DFT results

HSE06 ΔSCF on r2SCAN geometries run on amorphous multicomponent oxide with In, Ga and Zn cations in a mole ratio of 2:1:1, Ga atom (neighbours O at 1.82, 1.83, 1.85 and 1.98 Å; nearest metal In at 3.09 Å; 2.33 Å from the defect) at interstitial H (charge +1; as a hydroxyl; nearest metals Ga at 2.3 Å, Zn at 2.5 Å, In at 2.7 Å, Ga at 2.7 Å and Zn at 2.8 Å) (remark: not checked against measurements; a learned potential made the glass; without the cell's charged background, about 0.2 eV higher per unit of positive charge) finished: Ga 2p BE shift vs. mean Ga BE of the defect-free film = 0.36 eV
r2SCAN ΔSCF run on InGaZnO4 (P2/m), Ga on Zn's site next to Zn on Ga's site, Ga and Zn ordered in rows, charge 0, atom: Ga with 5 O at 1.86 to 2.09 Å, part of the defect (remark: such values missed their lab check, which had only other elements) finished: Ga 2p XPS chemical shift relative to the defect-free host = 0.13 eV, Ga 2p initial-state CLS vs. defect-free bulk = 0.12 eV, final-state term of the Ga 2p CLS (referenced to the defect-free bulk) = 0.01 eV
LAK ΔSCF on r2SCAN geometries run on amorphous Ga2O3, Ga atom (with a share of the trapped electrons; neighbours O at 1.85, 1.93 and 1.99 Å; nearest metal Ga at 2.47 Å; 1.46 Å from the defect) at an O vacancy holding one H (charge -1; as H on metal; the missing O was bonded to 4 Ga; nearest metals Ga at 1.2 Å, Ga at 1.5 Å, Ga at 3.2 Å, Ga at 3.4 Å and Ga at 3.4 Å) (remark: not checked against measurements; a learned potential made the glass; metals trap two of the electrons, and in HSE06 such forms are almost never as stable as charge +1; without the cell's charged background, about 0.2 eV higher per unit of positive charge) finished: Ga 2p BE shift vs. mean Ga BE of the defect-free film = -0.14 eV